Calculated properties

wurtzite AlN with Gd on 33.3% of the cation sites, stress-free, one quasi-random Al32Gd16N48 cell, uniform polarization reversal through the layered hexagonal structure; LDA; c-axis spontaneous polarization, half the polarization change on switching 108.6 μC/cm2